Calculated properties

compound	system	functional	remark	Arrhenius activation energy at 250 °C, relative to the adsorbed state [eV]	log10 of the first-order rate constant for reaction of the adsorbed species, in s⁻¹, at 250 °C	log10 of the rate constant of the reverse reaction in s⁻¹ at 250 °C	log10 of the reaction probability at 250 °C
amorphous SiO₂ film surface with an areal OH density of 4.1/nm²	reaction O-H* + Hf(NEtMe)4 → O-Hf(NEtMe)3* + HNEtMe (Hf(NEtMe)4 = tetrakis(ethylmethylamido)hafnium) at a full inhibitor layer of bis(dimethylamino)dimethylsilane (bound by SiMe2(NMe2)2 + H* → SiC4H12N* + C2H7N; 2.1 per nm²), less one molecule per cell,, supercell area 1.45 nm², p_gas = 10 Pa	transition-state theory on rev-vdW-DF2//r2SCAN+rVV10	not checked against measurements; one patch of a glass that a learned potential made; the reference layer relaxed to a lower form; the slab has a lower form; with estimated vibrations	0.34	10.0	4.8	-3.4